Relaxed structures from a DFT study of these cases:
- an O vacancy with 2 N in place of 2 O beside it near the interface of amorphous Al2O3 on β-Ga2O3(-201)
- an O vacancy near the interface of amorphous Al2O3 on β-Ga2O3(-201)

They can include metastable forms and reference structures, such as a clean host or a free molecule. Learned potentials proposed many of the starting structures, and made any amorphous part.

A periodic cell (Al48Ga60N2O159), relaxed in r2SCAN:
269
Lattice="10.5862 0 0 0.3246 10.5813 0 0 0 25.3893" pbc="T T T"
Al 0.468 9.929 0.037
Ga 5.97 8.678 0.132
Ga 3.678 6.653 0.227
Ga 7.83 0.141 0.428
Ga 9.879 2.249 0.359
Ga 1.687 4.232 0.453
O 3.377 4.851 0.825
O 5.448 6.935 0.785
O 7.607 9.07 1.035
O 0.983 2.667 1.09
O 0.4 5.515 1.076
O 4.763 9.947 1.105
O 9.594 0.466 1.183
O 3.879 1.905 1.24
O 6.196 4.016 1.166
O 8.387 6.132 1.16
O 6.651 1.431 1.264
O 2.607 7.689 1.285
O 10.489 8.487 1.31
O 1.851 10.423 1.315
O 8.795 3.384 1.397
Ga 6.45 5.876 2.028
Ga 4.337 3.755 2.091
Ga 2.076 1.593 2.235
Ga 1.036 7.181 2.248
Ga 8.688 8.017 2.188
Ga 3.211 9.27 2.172
Ga 5.063 0.784 2.426
Ga 7.262 2.892 2.49
Ga 9.372 4.943 2.478
Ga 10.839 10.104 2.634
O 4.931 5.304 3.133
O 2.758 3.204 3.159
O 7.115 7.355 3.154
O 3.313 0.375 3.3
O 5.496 2.517 3.334
O 9.888 6.711 3.256
O 7.656 4.637 3.35
O 2.066 6.021 3.421
O 4.285 8.178 3.414
O 1.484 8.824 3.409
O 0.625 1.069 3.483
O 9.254 9.441 3.45
O 6.454 10.244 3.502
O 8.324 1.753 3.588
O 10.515 3.917 3.554
Ga 3.774 6.49 3.957
Ga 5.982 8.527 4.02
Ga 10.005 2.255 4.144
Ga 1.65 4.349 4.065
Ga 7.789 0.092 4.157
Ga 9.737 6.883 5.13
Ga 3.185 0.512 5.162
Ga 5.364 2.642 5.196
Ga 7.537 4.78 5.2
Ga 1.361 8.95 5.252
O 4.886 0.95 5.716
O 7.064 3.087 5.729
O 9.251 5.201 5.709
O 0.837 7.27 5.735
O 3.049 9.422 5.747
O 2.039 1.709 5.94
O 4.2 3.838 5.923
O 1.473 4.478 5.923
O 6.383 5.979 5.919
O 3.637 6.605 5.86
O 8.589 8.066 5.921
O 5.84 8.715 5.895
O 7.673 0.264 5.99
O 9.857 2.382 5.986
O 10.771 10.167 5.967
Ga 4.825 5.392 6.92
Ga 7.033 7.509 6.949
Ga 4.075 8.356 6.946
Ga 0.492 1.121 6.979
Ga 8.095 2.021 6.992
Ga 2.656 3.241 6.956
Ga 10.274 4.132 6.968
Ga 1.882 6.229 6.955
Ga 9.209 9.589 6.987
Ga 6.242 10.479 6.995
O 9.301 0.771 7.997
O 6.528 1.468 7.977
O 0.898 2.88 7.971
O 8.716 3.561 7.994
O 3.078 5.012 7.973
O 0.338 5.642 7.992
O 5.248 7.126 7.959
O 2.511 7.773 7.979
O 7.454 9.224 7.981
O 4.69 9.886 7.981
O 8.085 6.418 8.148
O 1.534 0.056 8.213
O 3.685 2.174 8.186
O 5.866 4.329 8.159
O 10.278 8.513 8.182
Ga 5.361 2.658 8.733
Ga 7.552 4.769 8.732
Ga 3.232 0.494 8.806
Ga 9.766 6.848 8.751
Ga 1.364 8.967 8.786
Ga 0.766 2.995 9.823
Ga 2.938 5.142 9.84
Ga 5.135 7.262 9.826
Ga 9.179 0.848 9.857
Ga 7.316 9.368 9.888
O 6.855 7.627 10.334
O 0.274 1.328 10.406
O 2.44 3.465 10.398
O 4.622 5.595 10.401
O 9.068 9.732 10.361
O 3.043 0.635 10.643
O 5.216 2.852 10.584
O 10.189 4.184 10.591
O 7.456 4.877 10.589
O 9.668 6.96 10.609
O 8.043 2.03 10.688
O 1.795 6.334 10.668
O 3.998 8.408 10.698
O 1.223 9.108 10.665
N 6.2 10.574 10.67
Ga 6.339 1.583 11.487
Ga 1.302 0.274 11.647
Ga 8.63 3.634 11.593
Ga 0.223 5.72 11.611
Ga 7.861 6.574 11.565
Ga 3.448 2.377 11.661
Ga 5.625 4.531 11.659
Ga 2.41 7.878 11.684
Ga 10.058 8.739 11.666
Ga 4.731 9.953 11.66
O 1.89 1.799 12.643
O 6.892 3.33 12.604
O 4.057 3.947 12.625
O 6.265 6.05 12.646
O 8.511 8.106 12.555
O 4.636 1.192 12.691
O 9.107 5.385 12.672
O 2.849 9.606 12.69
O 10.454 10.357 12.651
O 0.655 7.593 12.811
O 9.588 2.564 12.873
O 1.194 4.652 12.861
O 3.341 6.803 12.981
O 5.778 8.779 12.987
Ga 0.719 2.961 13.393
Ga 2.878 5.082 13.437
Ga 5.032 7.187 13.445
Ga 8.965 0.948 13.472
Ga 7.394 8.402 13.888
Al 6.996 3.292 14.41
Al 2.889 9.721 14.448
Al 4.87 1.12 14.463
Al 9.184 5.483 14.47
N 6.71 1.482 14.58
Al 0.585 7.668 14.631
O 7.918 6.683 14.947
O 4.544 10.095 14.943
O 8.618 3.896 15.023
O 5.735 4.41 15.138
O 0.185 5.995 15.112
O 1.427 0.277 15.154
O 0.819 2.941 15.231
O 2.203 8.251 15.186
O 9.255 0.963 15.269
O 2.918 5.021 15.252
O 5.375 7.318 15.327
O 3.7 2.253 15.351
O 7.39 9.379 15.396
O 10.048 8.798 15.488
Al 6.474 5.961 15.765
Al 2 1.765 16.001
Al 7.41 0.716 16.129
Al 4.139 3.87 16.054
Al 10.76 10.397 16.093
Al 9.711 2.752 16.227
Al 5.611 9.043 16.214
Al 1.392 5.137 16.437
Al 8.542 8.561 16.712
O 5.678 0.201 17.008
O 8.013 2.327 17.025
Al 2.405 8.304 16.99
O 0.195 1.403 17.141
O 10.508 4.194 17.198
O 7.04 5.291 17.27
O 4.013 9.057 17.283
O 2.68 4.119 17.399
O 1.546 6.775 17.351
O 6.795 8.15 17.442
O 8.696 10.281 17.368
O 1.145 9.498 17.456
O 2.683 1.073 17.562
O 5.156 3.591 17.656
O 9.341 7.24 17.719
Al 4.159 0.171 17.909
Al 7.02 3.435 18.055
Al 1.153 0.471 18.301
Al 8.216 5.992 18.344
Al 3.832 4.122 18.706
Al 0.385 7.413 18.725
Al 7.778 0.549 18.909
Al 10.22 4.118 18.927
O 8.464 4.298 18.975
O 6.639 1.945 19.154
Al 6.616 8.276 19.197
O 10.72 5.752 19.571
O 2.106 7.902 19.63
O 4.413 0.442 19.669
O 4.17 5.562 19.669
O 7.488 6.799 19.736
O 4.911 8.336 19.753
O 7.534 9.64 19.787
O 0.47 2.887 19.871
O 10.313 8.598 19.924
O 1.179 0.188 19.969
O 9.137 0.701 19.953
O 3.507 2.941 19.988
Al 3.603 7.17 20.147
Al 5.236 2.081 20.287
Al 1.959 3.072 20.821
Al 4.419 9.728 20.813
Al 10.54 1.284 20.926
Al 1.237 9.119 20.864
Al 9.073 9.602 20.907
O 5.829 3.721 20.985
Al 0.337 5.811 21.324
Al 5.033 5.291 21.354
Al 7.998 6.482 21.41
O 1.683 4.658 21.678
O 9.251 5.226 21.845
O 4.084 6.845 21.826
O 2.92 9.427 21.775
O 8.659 8.02 21.939
O 10.621 10.234 21.941
O 5.42 1.471 21.978
O 1.59 1.83 21.962
O 0.913 7.32 22.007
O 6.41 6.24 22.08
O 5.546 9.316 22.101
O 9.512 2.207 22.259
O 8.158 10.538 22.35
Al 6.171 0.064 22.763
Al 5.622 3.13 22.78
O 4.297 4.395 22.777
Al 5.486 7.639 22.843
Al 8.902 3.729 22.915
Al 9.273 0.643 23.24
Al 2.659 4.753 23.186
O 7.204 3.702 23.508
Al 3.109 9.407 23.57
Al 1.746 1.717 23.689
Al 0.985 7.366 23.743
Al 8.631 8.285 23.691
O 6.922 7.955 24.001
O 3.064 0.528 24.106
O 2.065 3.402 24.163
O 2.2 6.129 24.222
O 9.872 7.033 24.245
O 4.272 8.156 24.198
O 1.532 8.947 24.268
O 0.247 1.02 24.368
O 5.285 2.409 24.417
O 9.769 4.143 24.418
O 9.425 9.717 24.416
O 6.206 10.491 24.514
O 8.267 1.661 24.682
Al 4.497 0.965 25.157
Al 6.831 2.876 25.167
Al 9.588 5.653 25.304

A periodic cell (Al48Ga60N2O159, charge +1, net moment 1 μB), relaxed in r2SCAN:
269
Lattice="10.5862 0 0 0.3246 10.5813 0 0 0 25.3893" pbc="T T T"
Al 0.46 9.937 0.026
Ga 5.974 8.68 0.123
Ga 3.681 6.661 0.213
Ga 9.879 2.256 0.345
Ga 7.832 0.142 0.419
Ga 1.691 4.236 0.444
O 3.382 4.857 0.814
O 5.451 6.944 0.786
O 7.608 9.075 1.037
O 0.987 2.671 1.086
O 0.397 5.516 1.073
O 4.769 9.951 1.104
O 9.594 0.468 1.177
O 3.887 1.909 1.238
O 6.213 4.014 1.156
O 8.388 6.133 1.169
O 6.657 1.429 1.264
O 2.617 7.695 1.285
O 10.491 8.494 1.313
O 1.854 10.431 1.313
O 8.827 3.383 1.42
Ga 6.466 5.886 2.017
Ga 4.35 3.761 2.076
Ga 2.086 1.602 2.228
Ga 1.045 7.19 2.243
Ga 8.696 8.028 2.191
Ga 3.222 9.277 2.166
Ga 5.084 0.788 2.415
Ga 7.282 2.894 2.479
Ga 9.39 4.948 2.482
Ga 10.85 10.115 2.63
O 4.95 5.307 3.12
O 2.776 3.212 3.157
O 7.131 7.36 3.164
O 3.333 0.387 3.3
O 5.52 2.521 3.335
O 9.902 6.721 3.267
O 7.677 4.631 3.366
O 2.083 6.038 3.423
O 4.302 8.196 3.425
O 1.504 8.838 3.409
O 0.638 1.079 3.488
O 9.269 9.448 3.467
O 6.467 10.26 3.527
O 8.33 1.766 3.616
O 10.53 3.935 3.578
Ga 3.799 6.499 3.94
Ga 6.003 8.537 4.025
Ga 10.019 2.267 4.147
Ga 1.672 4.363 4.055
Ga 7.807 0.1 4.175
Ga 9.768 6.901 5.137
Ga 3.227 0.528 5.153
Ga 5.408 2.644 5.187
Ga 7.583 4.769 5.213
Ga 1.406 8.966 5.247
O 4.921 0.966 5.75
O 9.284 5.224 5.742
O 0.87 7.289 5.742
O 7.093 3.087 5.785
O 3.092 9.446 5.767
O 4.259 3.846 5.935
O 1.518 4.5 5.923
O 6.442 5.979 5.941
O 3.696 6.614 5.852
O 5.896 8.726 5.919
O 7.704 0.264 6.026
O 2.085 1.723 5.95
O 9.89 2.399 6
O 8.626 8.073 5.978
O 10.813 10.174 5.984
Ga 2.699 3.267 6.941
Ga 4.882 5.399 6.915
Ga 1.931 6.239 6.936
Ga 4.139 8.361 6.934
Ga 0.529 1.143 6.97
Ga 8.135 2.03 7.035
Ga 10.314 4.15 6.977
Ga 7.081 7.496 6.98
Ga 9.26 9.601 7.013
Ga 6.295 10.482 7.002
O 9.352 0.787 8.014
O 0.951 2.915 7.978
O 8.768 3.573 8.036
O 3.144 5.033 7.967
O 0.391 5.651 8.015
O 5.318 7.138 7.968
O 2.58 7.771 7.951
O 4.764 9.896 8.018
O 6.573 1.442 8.07
O 7.489 9.254 8.076
O 1.57 0.068 8.204
O 3.726 2.21 8.19
O 5.922 4.359 8.208
O 8.114 6.426 8.229
O 10.322 8.506 8.19
Ga 3.262 0.518 8.732
Ga 5.403 2.69 8.719
Ga 1.426 8.952 8.738
Ga 7.613 4.763 8.816
Ga 9.814 6.847 8.775
Ga 0.847 3.071 9.827
Ga 3.022 5.185 9.823
Ga 5.232 7.29 9.824
Ga 9.293 0.897 9.876
Ga 7.47 9.369 9.969
O 0.405 1.371 10.363
O 2.541 3.504 10.394
O 4.707 5.626 10.421
O 6.92 7.66 10.441
O 9.224 9.76 10.354
O 3.243 0.649 10.601
O 5.322 2.785 10.604
O 1.871 6.37 10.635
O 4.096 8.49 10.607
O 1.341 9.078 10.595
O 8.159 2.103 10.675
O 10.282 4.221 10.684
O 7.51 4.859 10.691
O 9.696 6.97 10.654
N 6.677 10.399 11.393
Ga 1.447 0.269 11.515
Ga 6.524 1.675 11.569
Ga 2.547 7.892 11.607
Ga 3.546 2.435 11.656
Ga 8.763 3.618 11.71
Ga 5.725 4.562 11.656
Ga 0.309 5.803 11.656
Ga 7.926 6.608 11.717
Ga 10.132 8.705 11.654
Ga 4.724 10.002 11.714
O 10.775 10.269 12.525
O 1.973 1.848 12.594
O 4.174 3.985 12.646
O 8.523 8.216 12.645
O 2.884 9.629 12.623
O 6.975 3.23 12.714
O 6.365 6.018 12.737
O 4.636 1.233 12.751
O 1.343 4.766 12.845
O 9.136 5.392 12.781
O 0.671 7.539 12.786
O 9.801 2.502 12.92
O 3.453 6.848 12.944
O 5.488 8.816 13.012
Ga 7.21 9.389 13.137
Ga 0.885 3.12 13.356
Ga 3.011 5.162 13.46
Ga 5.149 7.146 13.537
Ga 10.104 0.877 13.775
Al 2.733 9.754 14.373
Al 4.54 1.25 14.518
Al 6.876 3.439 14.514
Al 9.132 5.496 14.599
Al 0.538 7.646 14.6
O 1.175 0.372 14.905
N 6.267 1.756 14.948
O 4.32 10.209 14.984
O 8.529 3.894 15.086
O 10.759 5.979 15.12
O 7.212 9.553 15.062
O 9.051 0.911 15.224
O 0.68 2.935 15.195
O 5.645 4.566 15.213
O 2.112 8.302 15.158
O 2.862 5.074 15.266
O 7.984 6.661 15.315
O 3.433 2.366 15.355
O 5.274 7.333 15.372
O 9.955 8.734 15.438
Al 7.268 0.594 16.048
Al 1.79 1.743 15.995
Al 6.407 6.079 15.982
Al 4.03 3.923 16.109
Al 5.519 9.062 16.095
Al 9.588 2.777 16.244
Al 8.439 8.181 16.391
Al 10.303 10.291 16.38
Al 1.34 5.177 16.454
O 5.63 0.103 17.029
Al 2.32 8.326 16.967
O 0.086 1.371 17.107
O 7.949 2.242 17.069
O 10.46 4.177 17.195
O 8.656 10.165 17.241
O 1.476 6.803 17.333
O 6.749 8.081 17.281
O 3.933 9.036 17.255
O 2.619 4.195 17.436
O 6.92 5.229 17.425
O 1.025 9.499 17.436
O 2.581 1.012 17.481
O 5.062 3.511 17.648
O 9.297 7.146 17.702
Al 4.076 0.122 17.894
Al 6.946 3.388 18.098
Al 1.08 0.458 18.294
Al 8.209 5.905 18.397
Al 3.787 4.112 18.726
Al 0.316 7.386 18.711
Al 7.744 0.544 18.828
Al 10.209 4.083 18.934
O 8.455 4.216 19
Al 6.613 8.262 19.081
O 6.578 1.904 19.16
O 4.335 0.431 19.641
O 10.691 5.725 19.564
O 2.083 7.893 19.607
O 4.159 5.555 19.653
O 7.467 6.804 19.717
O 4.912 8.33 19.691
O 7.517 9.626 19.693
O 0.466 2.844 19.845
O 9.129 0.682 19.858
O 10.281 8.577 19.905
O 1.158 0.163 19.952
O 3.461 2.924 19.989
Al 3.595 7.17 20.107
Al 5.175 2.057 20.28
Al 1.925 3.055 20.832
Al 1.214 9.091 20.849
Al 4.402 9.702 20.785
Al 10.509 1.262 20.901
Al 9.035 9.596 20.862
O 5.789 3.708 20.957
Al 5.014 5.291 21.337
Al 0.31 5.809 21.319
Al 7.969 6.495 21.399
O 1.647 4.646 21.674
O 9.223 5.233 21.835
O 4.074 6.856 21.791
O 2.902 9.413 21.757
O 8.632 8.031 21.922
O 10.579 10.231 21.905
O 5.366 1.46 21.969
O 1.558 1.806 21.958
O 0.89 7.322 21.994
O 6.392 6.229 22.074
O 5.533 9.306 22.074
O 9.483 2.204 22.225
O 8.128 10.555 22.303
Al 6.144 0.059 22.743
Al 5.591 3.123 22.759
O 4.275 4.398 22.76
Al 5.471 7.635 22.825
Al 8.877 3.727 22.897
Al 9.245 0.643 23.214
Al 2.637 4.75 23.175
O 7.178 3.691 23.481
Al 3.095 9.4 23.552
Al 1.732 1.709 23.683
Al 0.969 7.365 23.733
Al 8.618 8.281 23.677
O 6.909 7.955 23.989
O 3.048 0.519 24.101
O 2.053 3.397 24.154
O 2.18 6.126 24.213
O 9.857 7.032 24.239
O 4.256 8.145 24.184
O 1.516 8.948 24.257
O 0.228 1.02 24.356
O 5.263 2.406 24.405
O 9.742 4.139 24.408
O 9.402 9.723 24.398
O 6.192 10.488 24.498
O 8.255 1.668 24.676
Al 4.482 0.96 25.145
Al 6.811 2.872 25.141
Al 9.578 5.649 25.3

A periodic cell (Al48Ga60N2O159, charge +1, net moment 1 μB), relaxed in r2SCAN:
269
Lattice="10.5862 0 0 0.3246 10.5813 0 0 0 25.3893" pbc="T T T"
Al 0.466 9.931 0.035
Ga 5.968 8.678 0.13
Ga 3.674 6.655 0.221
Ga 7.828 0.14 0.426
Ga 9.877 2.252 0.357
Ga 1.682 4.236 0.445
O 3.371 4.854 0.827
O 5.443 6.939 0.79
O 7.6 9.074 1.044
O 0.978 2.674 1.095
O 0.395 5.517 1.08
O 4.76 9.946 1.107
O 9.59 0.468 1.187
O 3.875 1.906 1.237
O 6.194 4.016 1.164
O 8.382 6.132 1.163
O 6.647 1.428 1.268
O 2.605 7.688 1.288
O 10.484 8.489 1.316
O 1.847 10.425 1.316
O 8.796 3.382 1.404
Ga 6.445 5.877 2.023
Ga 4.332 3.756 2.083
Ga 2.072 1.594 2.228
Ga 1.031 7.179 2.241
Ga 8.683 8.018 2.188
Ga 3.208 9.271 2.163
Ga 5.062 0.784 2.415
Ga 7.258 2.891 2.482
Ga 9.367 4.941 2.474
Ga 10.835 10.104 2.633
O 4.928 5.302 3.135
O 2.758 3.2 3.165
O 7.111 7.353 3.161
O 3.31 0.377 3.297
O 5.493 2.516 3.332
O 9.882 6.709 3.259
O 7.652 4.631 3.355
O 2.056 6.026 3.429
O 4.273 8.186 3.425
O 1.482 8.826 3.412
O 0.622 1.069 3.489
O 9.25 9.441 3.46
O 6.441 10.252 3.518
O 8.31 1.762 3.603
O 10.504 3.923 3.567
Ga 3.768 6.491 3.946
Ga 5.975 8.529 4.011
Ga 9.999 2.255 4.139
Ga 1.645 4.349 4.054
Ga 7.783 0.095 4.152
Ga 3.174 0.516 5.147
Ga 9.733 6.877 5.122
Ga 5.353 2.644 5.181
Ga 7.532 4.765 5.198
Ga 1.363 8.95 5.247
O 4.868 0.961 5.733
O 9.236 5.204 5.728
O 7.042 3.083 5.763
O 0.823 7.28 5.752
O 3.042 9.437 5.774
O 2.031 1.706 5.942
O 4.194 3.839 5.922
O 1.464 4.48 5.919
O 6.378 5.97 5.92
O 3.631 6.612 5.861
O 8.587 8.059 5.927
O 5.834 8.719 5.9
O 7.661 0.263 5.996
O 9.842 2.378 5.989
O 10.769 10.164 5.973
Ga 2.644 3.247 6.937
Ga 4.815 5.393 6.907
Ga 1.878 6.229 6.946
Ga 7.029 7.492 6.928
Ga 4.073 8.356 6.949
Ga 0.481 1.125 6.967
Ga 8.082 2.01 7.003
Ga 10.265 4.127 6.962
Ga 9.214 9.583 6.969
Ga 6.231 10.475 6.968
O 9.285 0.765 8.009
O 6.518 1.431 8.034
O 0.889 2.877 7.965
O 8.708 3.548 8.012
O 3.074 5.014 7.966
O 0.338 5.633 7.997
O 5.245 7.128 7.959
O 2.509 7.772 7.99
O 7.449 9.218 7.969
O 4.708 9.888 8.024
O 1.51 0.059 8.22
O 3.668 2.186 8.181
O 5.856 4.339 8.165
O 8.074 6.425 8.165
O 10.258 8.521 8.207
Ga 5.347 2.671 8.705
Ga 7.549 4.768 8.729
Ga 9.769 6.838 8.745
Ga 3.202 0.505 8.769
Ga 1.356 8.962 8.786
Ga 0.761 2.994 9.809
Ga 2.927 5.141 9.825
Ga 5.118 7.255 9.818
Ga 7.365 9.296 9.823
Ga 9.174 0.847 9.863
O 6.839 7.62 10.344
O 0.273 1.327 10.404
O 2.436 3.461 10.385
O 4.616 5.584 10.393
O 9.048 9.739 10.396
O 3.102 0.623 10.629
O 5.219 2.788 10.573
O 10.183 4.177 10.583
O 7.448 4.861 10.593
O 9.666 6.957 10.61
O 1.788 6.332 10.661
O 3.992 8.4 10.707
O 1.222 9.115 10.672
O 8.034 1.983 10.766
N 6.269 10.495 10.784
Ga 6.337 1.647 11.603
Ga 3.446 2.385 11.64
Ga 8.642 3.633 11.6
Ga 0.224 5.708 11.603
Ga 7.87 6.566 11.568
Ga 1.274 0.275 11.659
Ga 5.626 4.55 11.655
Ga 2.393 7.863 11.684
Ga 10.062 8.733 11.685
Ga 4.637 9.942 11.704
O 1.904 1.795 12.624
O 6.88 3.344 12.615
O 4.064 3.944 12.605
O 6.267 6.065 12.636
O 8.506 8.106 12.552
O 4.67 1.185 12.689
O 9.113 5.38 12.666
O 2.857 9.618 12.695
O 10.455 10.364 12.653
O 1.213 4.651 12.848
O 0.665 7.601 12.818
O 9.607 2.569 12.875
O 5.807 8.812 12.945
O 3.352 6.809 12.971
Ga 0.739 2.963 13.395
Ga 2.893 5.086 13.436
Ga 5.041 7.219 13.42
Ga 8.968 0.961 13.486
Ga 7.411 8.38 13.91
Al 7.014 3.296 14.429
Al 4.893 1.11 14.482
N 6.751 1.467 14.531
Al 9.201 5.484 14.467
Al 2.893 9.724 14.464
Al 0.594 7.672 14.648
O 7.926 6.676 14.929
O 4.557 10.083 14.916
O 8.636 3.899 15.011
O 1.439 0.293 15.147
O 5.747 4.408 15.134
O 0.198 5.994 15.104
O 0.839 2.953 15.228
O 2.937 5.025 15.247
O 2.212 8.255 15.194
O 9.271 0.968 15.275
O 3.721 2.252 15.344
O 5.405 7.339 15.291
O 7.403 9.384 15.396
O 10.056 8.807 15.493
Al 6.482 5.965 15.756
Al 2.011 1.778 16.01
Al 7.424 0.727 16.127
Al 4.149 3.871 16.057
Al 10.78 10.405 16.093
Al 9.721 2.761 16.229
Al 5.621 9.053 16.212
Al 1.401 5.136 16.438
Al 8.548 8.579 16.734
O 5.669 0.233 16.961
O 7.999 2.35 16.986
Al 2.412 8.308 17.008
O 0.206 1.417 17.139
O 10.513 4.198 17.196
O 7.044 5.304 17.261
O 1.547 6.775 17.345
O 4.025 9.068 17.271
O 2.686 4.108 17.386
O 6.793 8.169 17.442
O 8.688 10.299 17.376
O 1.158 9.514 17.451
O 2.692 1.082 17.561
O 5.161 3.597 17.652
O 9.342 7.245 17.717
Al 4.168 0.182 17.904
Al 7.021 3.437 18.052
Al 1.16 0.485 18.308
Al 8.222 5.991 18.343
Al 3.832 4.12 18.706
Al 0.386 7.407 18.731
Al 7.778 0.542 18.93
Al 10.224 4.116 18.928
O 8.466 4.292 18.963
O 6.644 1.942 19.141
Al 6.614 8.27 19.203
O 10.718 5.75 19.569
O 2.109 7.905 19.613
O 4.427 0.439 19.66
O 4.166 5.561 19.664
O 7.49 6.794 19.733
O 4.908 8.334 19.75
O 7.535 9.633 19.792
O 0.475 2.882 19.865
O 10.317 8.598 19.921
O 1.184 0.188 19.971
O 9.143 0.699 19.959
O 3.508 2.934 19.981
Al 3.6 7.169 20.149
Al 5.242 2.081 20.284
Al 1.962 3.069 20.821
Al 4.421 9.727 20.81
Al 10.545 1.282 20.933
Al 1.24 9.119 20.864
Al 9.078 9.595 20.915
O 5.831 3.72 20.976
Al 0.337 5.808 21.325
Al 5.032 5.289 21.35
Al 7.998 6.478 21.411
O 1.683 4.655 21.674
O 9.252 5.222 21.843
O 4.082 6.841 21.825
O 2.921 9.422 21.771
O 8.662 8.015 21.938
O 10.624 10.23 21.944
O 5.425 1.469 21.973
O 1.589 1.828 21.961
O 0.917 7.319 22.001
O 6.409 6.239 22.076
O 5.546 9.314 22.099
O 9.513 2.205 22.261
O 8.16 10.532 22.352
Al 6.171 0.06 22.762
Al 5.622 3.128 22.774
O 4.296 4.389 22.769
Al 5.485 7.636 22.841
Al 8.902 3.728 22.916
Al 9.272 0.643 23.242
Al 2.659 4.752 23.182
O 7.203 3.702 23.503
Al 3.107 9.405 23.567
Al 1.744 1.716 23.689
Al 0.984 7.366 23.738
Al 8.63 8.285 23.69
O 6.921 7.954 24.002
O 3.062 0.527 24.103
O 2.064 3.402 24.161
O 2.196 6.126 24.221
O 9.872 7.033 24.244
O 4.269 8.153 24.197
O 1.531 8.946 24.268
O 0.245 1.021 24.371
O 5.282 2.409 24.413
O 9.765 4.142 24.422
O 9.421 9.718 24.42
O 6.203 10.49 24.514
O 8.264 1.663 24.684
Al 4.493 0.967 25.15
Al 6.827 2.878 25.159
Al 9.583 5.655 25.303
